{"formula": "tetragonal BaCoGe", "sg": "P4/nmm, tetragonal", "xc": "r2SCAN+rVV10", "mean Bader effective charge QB of Ba [e]": 0.94, "mean Bader effective charge QB of Co [e]": -0.09, "mean Bader effective charge QB of Ge [e]": -0.85}
{"formula": "orthorhombic AgGa3Al6", "sg": "Cmc2_1, orthorhombic", "xc": "r²SCAN", "CIELAB lightness L*": 94, "CIELAB red-green coordinate a*": 0.00, "b*": 0.00, "CIELAB chroma C*": 0.00}